Formula  Space group  System  Functional  Remark  Result
HfN$_{2}$OZr  I4mm  -  MS0  doubtful  electron effective mass 0.35 m_0
GaN$_{3}$Sc$_{2}$  Immm  -  HSE06  -  calculated energy gap 2.0 eV
ZnCd3SSe2Te  Cm  +1% uniaxial strain along [010]  HSE06  -  calculated smallest valence-to-conduction band gap at the same k-point 1.400 eV; strain energy per atom 0.437 meV per atom; σ$_{uniaxial}$ (tensile > 0) 0.501 GPa
CuCdScS3  Cm  -  PBEsol  -  frequency of the lowest Γ-point optical mode (negative values denote imaginary frequencies) 56.03 cm^-1; average high-frequency dielectric constant 7.838; static refractive index n(0) averaged over directions 2.800
Cd$_{3}$Mg$_{2}$S$_{5}$  R3m  -  HSE06  -  calculated smallest valence-to-conduction band gap at the same k-point 2.696 eV
Hg₂InAlCl₄  Cm, #8  -  r2SCAN  doubtful  electron effective mass 0.68 m_0
CuScSe$_{2}$  Pnma  -  r2SCAN+D3(BJ)-ATM  doubtful: it includes the strain energy of another functional's geometry  ΔE$_{f}$ -1.3 eV per atom
Ag$_{4}$Rh  I4/m  +2.4% strain applied along the [001] axis  r2SCAN  without LO-TO splitting  highest phonon wavenumber at q = 0 (without LO–TO splitting) 172 cm^-1
ScZrSnN  P-6m2  -  PBEsol  -  calculated energy gap 0.0 eV
AgBa$_{2}$Cu$_{3}$O$_{4}$  C2/m  external pressure of 3 GPa  HSE06  -  calculated energy gap 2.9 eV
BiK$_{3}$Mg$_{2}$O$_{6}$  C2/m  -  HSE06  -  calculated energy gap 3.7 eV
C$_{2}$Nb$_{3}$  P4/mbm  -  MACE-MPA-0 (machine-learned potential)  -  Voigt–Reuss–Hill shear modulus 123.1 GPa; E$_{VRH}$ 323.2 GPa; elastic modulus C$_{11}$ 431.6 GPa; elastic modulus C$_{12}$ 243.3 GPa; elastic modulus C$_{13}$ 179.0 GPa; elastic modulus C$_{33}$ 517.0 GPa